the yttrium gallium fluoride YGaF6 in No. 225 was studied in hybrid DFT (HSE06), where its calculated band gap equals 9.02 eV.

Within optB88-vdW, ordered Cd0.5Hg0.5S in No. 122 (remark: doubtful: the gap is so narrow that the bands may be crossed or inverted) is found to have a calculated band gap of 0.14 eV.

BrCs2I3Pb in No. 71 was studied in PBE0, where its calculated band gap equals 2.96 eV.

the iron cobalt palladium nitride FeCo2PdN in No. 123 (strained +2.25% in shear between [110] and [001]) was studied in DFT (r2SCAN), where its calculated band gap equals 0.00 eV.